| Formula | Symmetry | Case | Functional | Remark | Result |
|---|---|---|---|---|---|
| Ba₃MoO₆ | C2/m, No. 12 | - | HSE | - | calculated band gap 3.37 eV |
| Sr₂CdSb₂ | Cmc2₁, No. 36 | - | GGA-PBEsol | - | formation energy -0.85 eV/atom |
| Sc₅SiTe₄ | I4/m, No. 87 | - | r2SCAN+SOC | - | density of states within about 0.2 eV of the Fermi level 0.593 states/eV per atom |
| Fe₂NiB | I-4, No. 82 | - | r²SCAN | - | volume 9.7 Å³/atom |
| AlGa | R-3m, No. 166 | - | OFR2 | - | density of states within about 0.2 eV of the Fermi level 0.387 states/eV per atom; mean Fermi velocity 14.27 10⁵ m/s |
| ScAlTa₂O₈ | P2, No. 3 | on the lattice of LuAlTa2O8 | r²SCAN | - | calculated smallest direct gap 4.174 eV |
| CoNi2Pd2 | I4/mmm | - | optPBE-vdW | - | density of states within about 0.2 eV of the Fermi level 1.318 states/eV per atom; spin polarisation near the Fermi level -64.23 %; largest spin moment on one atom 1.813 μB |
| Rb₂CaH₄ | I4/mmm, No. 139 | - | LDA | - | mean electron effective mass 0.73 m_e |
| Au₂Cu₇Sn₃ | P3m1, No. 156 | on the lattice of Ni2Cu7Sn3 | LDA | - | density of states within about 0.4 eV of the Fermi level 0.201 states/eV per atom |
| Pb₃SnSe₄ | R-3m, No. 166 | - | optB88-vdW | doubtful: it includes the strain energy of another functional's geometry | formation energy -0.62 eV/atom |
| CsRb₂Ag₃As₂ | R-3m, No. 166 | -1.5% biaxial strain in the (0001) plane | HSE | - | mean electron effective mass 0.33 m_e |
| InGaNAs | Cm, No. 8 | - | GGA-PBEsol | - | density of states within about 0.2 eV of the Fermi level 0.091 states/eV per atom |
| CrRh₂Sn | Fm-3m, No. 225 | - | MACE-MPA-0 (machine-learned potential) | - | volume 15.7 Å³/atom |
| Ga₄BP₅ | R3m, No. 160 | - | r2SCAN+D3(BJ) | - | formation energy -0.36 eV/atom |
| RhNiCuAl | Pmmm, No. 47 | - | PET-OMat-S (machine-learned potential) | without LO-TO splitting | highest zone-center phonon frequency 347 cm-1 |
| Y₂STeH₂ | P-3m1, No. 164 | - | SevenNet-l3i5 (machine-learned potential) | - | elastic constant C44 44.34 GPa; Poisson's ratio (Hill average) 0.273; longitudinal speed of sound in a polycrystal 5.241 km/s; transverse speed of sound in a polycrystal 2.928 km/s; elastic Debye temperature 373.1 K |